HSE06 on r2SCAN geometries run on a-InGaO (In:Ga = 1:5), Ga atom (bonded to 4 O at 1.84 to 1.89 Å) (the 2nd highest in coupling of 3 such), no defects, quench #3 (remark: such values missed their lab check; a learned potential made the glass) finished: ⁷¹Ga C_Q = 10.9 MHz
LAK on r2SCAN geometries run on a-InGaO (In:Ga = 1:2), Ga atom (bonded to 4 O; 3.84 Å from the defect) at an O vacancy (charge 0; the missing O was bonded to 3 Ga; nearest metals Ga at 1.6 Å, Ga at 1.7 Å, Ga at 2.3 Å, Ga at 2.9 Å and Ga at 3.1 Å) (remark: such values missed their lab check; a learned potential made the glass) finished: ⁷¹Ga C_Q = 11.3 MHz
HSE06 on r2SCAN geometries run on Ga2O3 in the amorphous state, Ga atom (bonded to 5 O; 3.85 Å from the defect) at an O vacancy (charge +2; the missing O was bonded to 3 Ga; nearest metals Ga at 2.4 Å, Ga at 2.5 Å, Ga at 2.7 Å, Ga at 3.1 Å and Ga at 3.7 Å) (remark: such values missed their lab check; a learned potential made the glass; includes a lasting rearrangement of the glass) finished: ⁷¹Ga C_Q = 10.7 MHz